Crystal  Case  Theory  Remark  IR intensity per cell from the dynamic dipole normal to the surface [km/mol]
α-cristobalite SiO2(101) surface with 4.9 single silanol groups per nm²  band of the bend of OH bonded to B and Hf (the higher in wavenumber of 2 such; one mode per cell) at the reacting site after the step B-O-H* + HfCl4 → B-O-HfCl3* + HCl (earlier: BCl3 binds at O-H and loses Cl as HCl, then H2O replaces the grafted group's Cl with OH, releasing HCl (twice)), 1.6 nm² cell  rev-vdW-DF2  not checked against measurements; the product may have lower forms  8.2